Q: What does r2SCAN give for RhMgCaGe2 (space group I-4m2)?
A: The mean atoms-in-molecules (AIM) basin volume for Ca is 13.9 Å^3, the mean atoms-in-molecules (AIM) basin volume for Mg is 5.7 Å^3, the mean atoms-in-molecules (AIM) basin volume for Rh is 24.6 Å^3 and the mean atoms-in-molecules (AIM) basin volume for Ge is 25.4 Å^3.

Task: estimate the r2SCAN+U result for Na2ZnNiF6 (space group P21/c).
Answer: mean atoms-in-molecules (AIM) basin volume for Na 8.0 Å^3, mean atoms-in-molecules (AIM) basin volume for Zn 8.4 Å^3, mean atoms-in-molecules (AIM) basin volume for Ni 8.7 Å^3 and mean atoms-in-molecules (AIM) basin volume for F 13.5 Å^3

Task: estimate the r2SCAN result for Nb4GaS8 (space group F-43m).
Answer: mean atoms-in-molecules (AIM) basin volume for Ga 12.9 Å^3, mean atoms-in-molecules (AIM) basin volume for Nb 13.0 Å^3 and mean atoms-in-molecules (AIM) basin volume for S 23.5 Å^3

Q: What does r2SCAN+rVV10 give for C12H8BrFO (space group Cc)?
A: The mean atoms-in-molecules (AIM) basin volume for C is 10.6 Å^3, the mean atoms-in-molecules (AIM) basin volume for H is 6.5 Å^3, the mean atoms-in-molecules (AIM) basin volume for O is 14.1 Å^3, the mean atoms-in-molecules (AIM) basin volume for Br is 34.3 Å^3 and the mean atoms-in-molecules (AIM) basin volume for F is 16.2 Å^3.

Q: What does r2SCAN give for In5PtMg (space group P4/mmm)?
A: The mean atoms-in-molecules (AIM) basin volume for Mg is 8.2 Å^3, the mean atoms-in-molecules (AIM) basin volume for Pt is 25.4 Å^3 and the mean atoms-in-molecules (AIM) basin volume for In is 25.8 Å^3.

Q: What does r2SCAN+U give for Cu6La2CaBa3O13 (space group Cm)?
A: The mean atoms-in-molecules (AIM) basin volume for Ba is 23.4 Å^3, the mean atoms-in-molecules (AIM) basin volume for Ca is 11.3 Å^3, the mean atoms-in-molecules (AIM) basin volume for La is 17.7 Å^3, the mean atoms-in-molecules (AIM) basin volume for Cu is 12.1 Å^3 and the mean atoms-in-molecules (AIM) basin volume for O is 13.0 Å^3.

Q: What does r2SCAN give for ScNi2Al5 (space group Immm)?
A: The mean atoms-in-molecules (AIM) basin volume for Sc is 12.8 Å^3, the mean atoms-in-molecules (AIM) basin volume for Ni is 29.6 Å^3 and the mean atoms-in-molecules (AIM) basin volume for Al is 10.4 Å^3.

Task: estimate the r2SCAN result for TaNbRuPt (space group Pmmm).
Answer: mean atoms-in-molecules (AIM) basin volume for Ta 13.6 Å^3, mean atoms-in-molecules (AIM) basin volume for Nb 13.2 Å^3, mean atoms-in-molecules (AIM) basin volume for Ru 17.1 Å^3 and mean atoms-in-molecules (AIM) basin volume for Pt 19.8 Å^3

Task: estimate the r2SCAN result for Rb2SbF5 (space group Cmcm).
Answer: mean atoms-in-molecules (AIM) basin volume for Rb 25.2 Å^3, mean atoms-in-molecules (AIM) basin volume for Sb 19.3 Å^3 and mean atoms-in-molecules (AIM) basin volume for F 15.9 Å^3

Q: What does r2SCAN give for CaNi4Zn (space group F-43m)?
A: The mean atoms-in-molecules (AIM) basin volume for Ca is 11.3 Å^3, the mean atoms-in-molecules (AIM) basin volume for Ni is 13.6 Å^3 and the mean atoms-in-molecules (AIM) basin volume for Zn is 14.5 Å^3.

Task: estimate the r2SCAN result for Rh2PbLi2O6 (space group C2/m).
Answer: mean atoms-in-molecules (AIM) basin volume for Li 3.3 Å^3, mean atoms-in-molecules (AIM) basin volume for Pb 15.3 Å^3, mean atoms-in-molecules (AIM) basin volume for Rh 12.1 Å^3 and mean atoms-in-molecules (AIM) basin volume for O 13.7 Å^3

Task: estimate the r2SCAN+rVV10 result for BiK3Se3 (space group P213).
Answer: mean atoms-in-molecules (AIM) basin volume for K 21.8 Å^3, mean atoms-in-molecules (AIM) basin volume for Bi 32.7 Å^3 and mean atoms-in-molecules (AIM) basin volume for Se 43.0 Å^3

Q: What does r2SCAN give for Mg13Ba (space group Fm-3c)?
A: The mean atoms-in-molecules (AIM) basin volume for Ba is 34.3 Å^3 and the mean atoms-in-molecules (AIM) basin volume for Mg is 25.4 Å^3.

Q: What does r2SCAN+rVV10 give for SrNaKBr4 (space group Imma)?
A: The mean atoms-in-molecules (AIM) basin volume for K is 21.8 Å^3, the mean atoms-in-molecules (AIM) basin volume for Na is 10.4 Å^3, the mean atoms-in-molecules (AIM) basin volume for Sr is 19.8 Å^3 and the mean atoms-in-molecules (AIM) basin volume for Br is 46.1 Å^3.

Q: What does r2SCAN give for RhZnIn (space group P-62m)?
A: The mean atoms-in-molecules (AIM) basin volume for Rh is 19.5 Å^3, the mean atoms-in-molecules (AIM) basin volume for Zn is 13.1 Å^3 and the mean atoms-in-molecules (AIM) basin volume for In is 17.5 Å^3.

Task: estimate the r2SCAN+rVV10 result for Ba4BiSbN (space group I4mm).
Answer: mean atoms-in-molecules (AIM) basin volume for Ba 29.6 Å^3, mean atoms-in-molecules (AIM) basin volume for Bi 60.9 Å^3, mean atoms-in-molecules (AIM) basin volume for Sb 59.3 Å^3 and mean atoms-in-molecules (AIM) basin volume for N 19.0 Å^3